Computed values

HSE06 predicts that the neutral H interstitial in Al5Ta4 (space group I4/mmm, no. 139) (27-atom cell) has a near-Fermi-level density of states (DOS, window half-width ≈ 0.4 eV) of 0.312 states/eV per atom.
HSEsol predicts that an Ag-for-Rh substitution in Sn2IrRhBa (space group P4/nmm, no. 129) (10% Ag) has a near-Fermi-level density of states (DOS, window half-width ≈ 0.4 eV) of 0.520 states/eV per atom.